Calculated properties

compound	case	method	remark	result
α-cristobalite SiO2(101) surface with a single-silanol density of 4.9 nm⁻²	reaction O-Co(C5H5)* + N2H4 → O-Co(NHNH2)* + CpH (co-reactant's ligand exchange; following O-H* + CoCp2 → O-Co(C5H5)* + CpH; the grafted Co is bonded to one O and one OH of the surface), A = 1.63 nm² per surface cell	r2SCAN+rVV10	the reference surface isn't in its lowest form	ZPE shift of the forward reaction barrier, from the adsorbed state -0.17 eV
Ge(111) surface with each topmost Ge atom bonded to one H atom	etch step (*Ge)SiH2(OH) → *GeH + SiH(OH)(g) (SiH(OH) leaving), simulation cell of 1.25 nm²	r2SCAN+rVV10	the saddle covers only part of the step	ΔZPE‡ -0.09 eV
clean AlAs(110)	reaction SbH3(g) → SbH2* + H* (dissociative adsorption; SbH2 goes to the Al atom and H to the As atom) at two bonded surface atoms (bare Al and bare As), 1.36 nm² cell	r2SCAN+rVV10	-	vibrational zero-point contribution to the energy barrier from the adsorbed state -0.08 eV; ZPE correction to the TS energy (relative to separated reactants) -0.02 eV; zero-point vibrational energy (ZPVE) correction to the adsorption energy prior to reaction 0.06 eV; ZPE contribution to the product energy relative to the separated reactants 0.03 eV
ScF3(100) at its fivefold site	ligand transfer F* + AlCl(CH3)2 → CH3* + AlFCl(CH3), which hands CH3 to a top Sc atom (originally bonded to 5 F; already with 2 CH3 in place of as many F), 1.62 nm² cell	r2SCAN+rVV10	-	difference in zero-point energy between the transition state and the adsorbed state (TS minus adsorbed) -0.02 eV; ZPE correction to the transition-state energy (vs. separated reactants) 0.02 eV; zero-point energy contribution to the adsorption energy prior to reaction 0.04 eV
bare silicon (100) surface with p(2×2) buckled dimers	reaction SiMe3(NHSiMe3) → SiMe3* + NHSiMe3* (dissociative adsorption), in-plane supercell area of 1.18 nm²	r2SCAN+rVV10	-	vibrational zero-point contribution to the energy barrier from the adsorbed state -0.02 eV; ZPE correction to the TS energy (relative to separated reactants) 0.01 eV; zero-point vibrational energy (ZPVE) correction to the adsorption energy prior to reaction 0.03 eV; ZPE contribution to the product energy relative to the separated reactants 0.02 eV
amorphous Si3N4 with 4.3 × 10¹⁴ F/cm² and 4.3 × 10¹⁴ NH/cm²	etch step (*N)SiF3 + CF4(g) → *N(CF3) + SiF4(g) (CF4 breaking the last Si-N back bond; once the site has reacted with 2 HF), Si site, reactant r(Si-F) = 1.57, 1.58, 1.58 Å and r(Si-N) = 1.67 Å, rupture of the 1.67 Å bond, A_cell = 1.16 nm²	r2SCAN+rVV10	a structure isn't fully relaxed; one patch of a glass that a learned potential made; one site of one small amorphous model; the surface is metastable, as it has a lower form	zero-point energy term ΔZPE in the reaction barrier from the adsorbed state -0.04 eV; zero-point energy correction to the TS energy with respect to the isolated reactants -0.03 eV
bare (110) facet of InAs	etch step *InBr2 + Br2(g) → *InBr2-Br + Br (on 1 As), where Br is shared with In (Br2 splitting its Br-Br bond; once the site has reacted with 2 Br2), surface area of 1.57 nm² per cell	r2SCAN+rVV10	the saddle covers only a later part of the step; the saddle may be that of another motion	zero-point energy (ZPE) contribution to the barrier height, relative to the path's starting point -0.01 eV; ZPE correction to the transition-state energy (vs. separated reactants) 0.01 eV